Calculated properties

the gas-phase abstraction RhCl(CO)2 + H → Rh(CO)2 + HCl / ωB97M-V//ωB97X-D3(BJ) (remark: this method missed its lab check on transition metals' reaction enthalpies) / ΔH of reaction at 298 K: -79.4 kJ mol⁻¹ / Gibbs free energy change for the reaction at 100 °C and 1 bar: -90.7 kJ mol⁻¹ / Gibbs free energy change for the reaction at 200 °C and 1 bar: -93.4 kJ mol⁻¹ / Gibbs free energy change for the reaction at 300 °C and 1 bar: -95.8 kJ mol⁻¹ / Gibbs free energy change for the reaction at 400 °C and 1 bar: -98.1 kJ mol⁻¹
gas-phase reaction RuOF → RuF + O / optB88-vdW//PBE0-D3(BJ) (remark: not checked against measurements; a ground state's spin is unsure; spin-orbit coupling is treated only roughly) / molar reaction enthalpy at 298 K: 603.5 kJ mol⁻¹
gas-phase reaction Lu(NEtMe)3 → Lu(NHMe)(NEtMe)2 + C2H4 / CCSD(T)//PBE0-D3(BJ) (remark: not checked against measurements) / enthalpy change of the reaction at 298 K: 81.6 kJ mol⁻¹
gas-phase reaction Nb(CH3)3Cl2 → Nb(CH2)(CH3)Cl2 + CH4 / optB88-vdW//PBE0-D3(BJ) (remark: not checked against measurements) / molar reaction enthalpy at 298 K: 33.8 kJ mol⁻¹
the gas-phase addition MoO2Cl2 + H2O → MoO(OH)2Cl2 / ωB97M-V//ωB97X-D3(BJ) (remark: not checked against measurements) / ΔH of reaction at 298 K: 3.0 kJ mol⁻¹ / Gibbs free energy change for the reaction at 100 °C and 1 bar: 58.7 kJ mol⁻¹ / Gibbs free energy change for the reaction at 200 °C and 1 bar: 73.6 kJ mol⁻¹ / Gibbs free energy change for the reaction at 300 °C and 1 bar: 88.2 kJ mol⁻¹ / Gibbs free energy change for the reaction at 400 °C and 1 bar: 102.6 kJ mol⁻¹
gas-phase protolysis WH2Cp2 + HI → WHCp2I + H2 / PBE0-D3(BJ)//ωB97X-D3(BJ) (remark: the same calculation in ωB97M-V missed its lab check on transition metals' reaction enthalpies) / ΔH of reaction at 298 K: -75.7 kJ mol⁻¹
gas-phase oxidative addition Rh(C2H4)Cp + SiH4 → RhH(C2H4)(SiH3)Cp / CCSD(T)//ωB97X-D3(BJ) (remark: the same calculation in ωB97M-V missed its lab check on transition metals' reaction enthalpies) / ΔH of reaction at 298 K: -173.6 kJ mol⁻¹
gas-phase reaction TaBr5 + HI → TaBr4I + HBr / PW6B95-D3(BJ)//ωB97X-D3(BJ) (remark: the same calculation in ωB97M-V missed its lab check on transition metals' reaction enthalpies) / ΔH of reaction at 298 K: 8.8 kJ mol⁻¹
gas-phase reaction Co(Me-amd)2 → Co(Me-amd) + Me-amd, Me-amd: N,N'-dimethylacetamidinate / PBE0-D3(BJ) (remark: not checked against measurements; a ground state's spin is unsure) / molar reaction enthalpy at 298 K: 393.1 kJ mol⁻¹ / molar reaction entropy at 298 K, 1 bar: 180 J/(mol K)
the gas-phase reaction HfCpCl3 + SiH(OSiH3)3 → Hf(Si(OSiH3)3)Cl3 + CpH, second reactant: a molecular model of a hydride; surface modeled: silica / PW6B95-D3(BJ)//ωB97X-D3(BJ) (remark: not checked against measurements; the new group bends back onto the metal, which a surface may not allow) / ΔH of reaction at 298 K: 237.7 kJ mol⁻¹
gas-phase reaction Si3H8 → SiH3SiSiH3 + H2 / ωB97M(2)//PBE0-D3(BJ) (remark: not checked against measurements) / molar reaction enthalpy at 298 K: 229.3 kJ mol⁻¹
the gas-phase protolysis MoH2Cp2 + HI → MoHCp2I + H2 / ωB97M-V//ωB97X-D3(BJ) (remark: this method missed its lab check on transition metals' reaction enthalpies) / ΔH of reaction at 298 K: -72.9 kJ mol⁻¹ / Gibbs free energy change for the reaction at 100 °C and 1 bar: -63.3 kJ mol⁻¹ / Gibbs free energy change for the reaction at 200 °C and 1 bar: -60.7 kJ mol⁻¹ / Gibbs free energy change for the reaction at 300 °C and 1 bar: -58.1 kJ mol⁻¹ / Gibbs free energy change for the reaction at 400 °C and 1 bar: -55.7 kJ mol⁻¹
gas-phase silylation reaction TiBr4 + Si2H6 → Ti(SiH3)Br3 + SiH3Br / r2SCAN-D4//ωB97X-D3(BJ) (remark: not checked against measurements) / ΔH of reaction at 298 K: 91.8 kJ mol⁻¹
gas-phase reaction MoOCl4 + Si(NH2)(OSiH3)3 → Mo(OSi(OSiH3)3)(NH2)Cl4, second reactant: a molecular model of an amino group on oxide; surface modeled: silicon oxynitride / PW6B95-D3(BJ)//ωB97X-D3(BJ) (remark: not checked against measurements) / ΔH of reaction at 298 K: -25.7 kJ mol⁻¹
gas-phase reaction Pb(NEtMe)2 → Pb(NHMe)(NEtMe) + C2H4 / ωB97M-V//PBE0-D3(BJ) (remark: not checked against measurements) / enthalpy change of the reaction at 298 K: 72.1 kJ mol⁻¹ / Gibbs free energy of reaction at 298 K and 1 bar: 19 kJ mol⁻¹ / Gibbs free energy of reaction at 500 K and 1 bar: -18 kJ mol⁻¹ / Gibbs free energy of reaction at 700 K and 1 bar: -55 kJ mol⁻¹
the gas-phase reaction Cu(hfac)2 + NH3 → Cu(NH2)(hfac) + Hhfac, hfac: hexafluoroacetylacetonato / r2SCAN-D4//PBE0-D3(BJ) (remark: not checked against measurements) / enthalpy change of the reaction at 298 K: 107.2 kJ mol⁻¹
gas-phase reaction ZnMeEt → ZnHMe + C2H4 / PBE0-D3(BJ) (remark: not checked against measurements) / enthalpy change of the reaction at 298 K: 114.9 kJ mol⁻¹ / ΔS of reaction at T = 298 K and p = 1 bar: 124 J/(mol K)
gas-phase reaction MoOF → MoO + F / r2SCAN+rVV10//PBE0-D3(BJ) / molar reaction enthalpy at 298 K: 590.1 kJ mol⁻¹
gas-phase reaction CH3CH2CHCH2 → CH3CHCHCH2 + H / ωB97M-V//PBE0-D3(BJ) (remark: not checked against measurements) / molar reaction enthalpy at 298 K: 350.2 kJ mol⁻¹
gas-phase reaction Ta(OMe)5 + H2 → TaH(OMe)4 + MeOH / ωB97M-V//PBE0-D3(BJ) (remark: not checked against measurements) / enthalpy change of the reaction at 298 K: 117.1 kJ mol⁻¹ / Gibbs free energy of reaction at 298 K and 1 bar: 104 kJ mol⁻¹ / Gibbs free energy of reaction at 500 K and 1 bar: 95 kJ mol⁻¹ / Gibbs free energy of reaction at 700 K and 1 bar: 87 kJ mol⁻¹
gas-phase reaction CH3CH(CH3)NCHCHO → CH3C(CH3)NCHCHO + H / CCSD(T)//PBE0-D3(BJ) (remark: not checked against measurements) / molar reaction enthalpy at 298 K: 336.2 kJ mol⁻¹
gas-phase ligand exchange between GeCl4 and Zn(C2H5)2 to form GeCl3CH2CH3 and Zn(C2H5)Cl / ωB97M-V//ωB97X-D3(BJ) (remark: not checked against measurements) / ΔH of reaction at 298 K: -125.0 kJ mol⁻¹ / Gibbs free energy change for the reaction at 100 °C and 1 bar: -128.6 kJ mol⁻¹ / Gibbs free energy change for the reaction at 200 °C and 1 bar: -129.5 kJ mol⁻¹ / Gibbs free energy change for the reaction at 300 °C and 1 bar: -130.3 kJ mol⁻¹ / Gibbs free energy change for the reaction at 400 °C and 1 bar: -131.2 kJ mol⁻¹
gas-phase reaction CH2CHCHCCCH2 → CH2CCHCCCH2 + H / RPBE//PBE0-D3(BJ) (remark: not checked against measurements) / molar reaction enthalpy at 298 K: 356.8 kJ mol⁻¹
the gas-phase insertion AlH(CH3)2 + SiCl2 → Al(SiHCl2)(CH3)2 / PW6B95-D3(BJ)//ωB97X-D3(BJ) / ΔH of reaction at 298 K: -142.8 kJ mol⁻¹